Task: estimate the HSE06//r2SCAN+rVV10 result for the removal of one surface atom as SiF4(g) on Si(100)-(2×1), with one Cl on each dimer atom, after replacing 3.4 Cl per nm² by F (1.18 nm² cell) (remark: not checked against measurements; an upper bound).
Answer: removal energy (at the easiest site found, with any ligands taken from the surface) 4.80 eV

Task: estimate the HSE06//r2SCAN+rVV10 result for the removal of one surface atom as H2O(g) on aminated monoclinic HfO2(001), with 3.8 bridging NH2 and 3.8 bridging OH per nm², after adsorbing 7.6 HCl per nm² (1.05 nm² cell) (remark: not checked against measurements; a rebuilt layer, which a real surface needn't reach; an upper bound; the starting surface has a lower form).
Answer: removal energy (at the easiest site found, with any ligands taken from the surface) 1.44 eV

Task: estimate the rev-vdW-DF2//r2SCAN+rVV10 result for the removal of one surface atom as AlI(g) on initially bare Al(111), after adsorbing 1.2 I per nm² (0.83 nm² cell) (remark: not checked against measurements; an upper bound).
Answer: removal energy (at the easiest site found, with any ligands taken from the surface) 2.37 eV

Task: estimate the r2SCAN+rVV10 result for the removal of one surface atom as CuCl(g) on Cl/Cu(111) with 1.5 Cl atoms nm⁻² adsorbed on the originally clean surface (0.66 nm² cell) (remark: not checked against measurements; an upper bound).
Answer: removal energy (at the easiest site found, with any ligands taken from the surface) 4.76 eV

Task: estimate the RPBE//r2SCAN+rVV10 result for the removal of one surface atom as GeBr4(g) on initially bare Si0.5Ge0.5(100), with buckled dimers (p(2×2)), after adsorbing 13.1 Br per nm² (1.23 nm² cell) (remark: not checked against measurements; a rebuilt layer, which a real surface needn't reach; an upper bound; one random arrangement of the alloy).
Answer: removal energy (at the easiest site found, with any ligands taken from the surface) -0.47 eV